DFT results

Calculations on ordered Mg0.75Zn0.25Se (Pm-3m, No. 221) with SevenNet-0 (machine-learned potential) yield a Voigt–Reuss–Hill shear modulus of 32.63 GPa, a polycrystalline Young's modulus (Hill) of 84.36 GPa, an elastic constant C11 of 105.2 GPa, an elastic constant C12 of 49.20 GPa, an elastic constant C44 of 36.14 GPa and a VRH Poisson's ratio of 0.293.